DFT results

Calculations on InAl2Sb3 in Cc with DD-r²SCANH with spin-orbit coupling yield a theoretical band gap of 1.50 eV.